GaPt3Fe (C2/c), (010) face, 14.5 Å film by PBEsol -> work function Φ 5.34 eV
Ag3GaTe4 (I-42m), neutral Te vacancy, 32-atom cell, from the pure elements by r2SCAN -> ΔE_f 1.09 eV
EuCl2 (europium(II) chloride) (Pnma), (010) face, 8.8 Å film by HSE06 -> magnetic moment 2.33 Bohr magnetons per atom
Y2Se3 (yttrium(III) selenide) (C2/m), neutral selenium vacancy defect (site 1 of 2), 30-atom cell by HSE06 (remark: doubtful: the moment doesn't fit the electron count, so bands are partly filled on this k-mesh) -> theoretical largest gap near E_F 1.385 eV, theoretical HOMO-LUMO energy gap ΔE_HL 0.000 eV, net μ_spin per cell 1.5 μ_B, maximum spin magnetic moment on a single atom 0.100 μ_B